{"formula": "WNiRh", "sg": "Imm2, no. 44", "xc": "r²SCAN", "E_form [eV/atom]": -0.1}
{"formula": "Pb₃GaCl₇", "sg": "C2/m, no. 12", "xc": "r²SCAN+rVV10", "E_form [eV/atom]": -1.2}
{"formula": "BaCeCuSe₂S", "sg": "Cmcm, no. 63", "xc": "r²SCAN+rVV10", "E_form [eV/atom]": -1.9}
{"formula": "ThNiSi", "sg": "I4₁md, no. 109", "xc": "r²SCAN", "E_form [eV/atom]": -0.8}
{"formula": "Y6IrAs2", "sg": "P-62m", "xc": "r²SCAN+rVV10", "E_form [eV/atom]": -1.0}
{"formula": "Ba5SrAu4", "sg": "C2/m", "xc": "r²SCAN", "E_form [eV/atom]": -0.6}
{"formula": "Sc₁₂Ni₆In", "sg": "Im3̄, no. 204", "xc": "r²SCAN", "E_form [eV/atom]": -0.4}
{"formula": "La2RhPt3Ge4", "sg": "P-4m2", "xc": "r²SCAN", "E_form [eV/atom]": -1.0}
{"formula": "K2AuH", "sg": "Cmcm", "xc": "r²SCAN+rVV10", "E_form [eV/atom]": -0.2}
{"formula": "Ba₃Al₂GeSi", "sg": "Imm2, no. 44", "xc": "r²SCAN", "E_form [eV/atom]": -0.5}
{"formula": "Li₂AgPb", "sg": "F4̄3m, no. 216", "xc": "r²SCAN", "E_form [eV/atom]": -0.3}
{"formula": "K₃La₃UTe₈", "sg": "R3̄m, no. 166", "xc": "r²SCAN+rVV10", "E_form [eV/atom]": -1.6}
{"formula": "SnGe2O6", "sg": "C2/c", "xc": "r²SCAN", "E_form [eV/atom]": -1.8}
{"formula": "Rh₄Zn₃Ge", "sg": "R3̄m, no. 166", "xc": "r²SCAN", "E_form [eV/atom]": -0.6}
{"formula": "Na₆CoBr₈", "sg": "R3̄m, no. 166", "xc": "r²SCAN+U+rVV10", "E_form [eV/atom]": -1.6}
{"formula": "Mn₂TaO₅", "sg": "Cmcm, no. 63", "xc": "r²SCAN+U", "E_form [eV/atom]": -2.5}
{"formula": "SmTbEr₂N₄", "sg": "P2/m, no. 10", "xc": "r²SCAN", "E_form [eV/atom]": -1.9}
{"formula": "FrCuInF₆", "sg": "Imma, no. 74", "xc": "r²SCAN", "E_form [eV/atom]": -2.6}
{"formula": "VOF₂", "sg": "P1, no. 1", "xc": "r²SCAN+U", "E_form [eV/atom]": -2.9}
{"formula": "Fr₂PdTe₂", "sg": "Immm, no. 71", "xc": "r²SCAN+rVV10", "E_form [eV/atom]": -0.9}
{"formula": "Zr₂Ta₃Si₄", "sg": "P2₁/c, no. 14", "xc": "r²SCAN", "E_form [eV/atom]": -0.9}
{"formula": "SrBi", "sg": "P6₃/mmc, no. 194", "xc": "r²SCAN+rVV10", "E_form [eV/atom]": -1.0}
{"formula": "La₂Au₄Zn₃Al", "sg": "P4̄m2, no. 115", "xc": "r²SCAN", "E_form [eV/atom]": -0.7}
{"formula": "KPaNb₂O₈", "sg": "P3̄m1, no. 164", "xc": "r²SCAN", "E_form [eV/atom]": -3.0}
{"formula": "CaScZnGa", "sg": "F4̄3m, no. 216", "xc": "r²SCAN", "E_form [eV/atom]": -0.4}
{"formula": "Ti5Zn2In", "sg": "I4/mmm", "xc": "r²SCAN", "E_form [eV/atom]": -0.2}
{"formula": "SrGd₂F₈", "sg": "C2/m, no. 12", "xc": "r²SCAN", "E_form [eV/atom]": -4.3}
{"formula": "Fe₂Ni₉Zn", "sg": "P4/mmm, no. 123", "xc": "r²SCAN", "E_form [eV/atom]": -0.1}
{"formula": "NiPSe", "sg": "Pmn2₁, no. 31", "xc": "r²SCAN", "E_form [eV/atom]": -0.3}
{"formula": "C₁₁H₁₈EuI₂N₄O₃", "sg": "P1̄, no. 2", "xc": "r²SCAN+rVV10", "E_form [eV/atom]": -0.4}
{"formula": "Tl₃Bi₃TiS₈", "sg": "R3̄m, no. 166", "xc": "r²SCAN+rVV10", "E_form [eV/atom]": -0.7}
{"formula": "CaCoPN", "sg": "P4/nmm", "xc": "r²SCAN", "E_form [eV/atom]": -1.1}